According to PET-OMAD-S (machine-learned potential), KSrRhH6 (F-43m) (+2% biaxial strain in the (110) plane) has a ΔE vs. the undeformed cell of 1.994 meV per atom and an avg. in-plane stress (+ = tension) of 1.218 GPa.

According to SCAN+rVV10, half-Heusler LiZnAs (F-43m) (+2% uniaxial strain along [110], other dimensions held) has a ΔE vs. the undeformed cell of 2.451 meV per atom and a uniaxial stress (+ tensile, − compressive) of 2.339 GPa.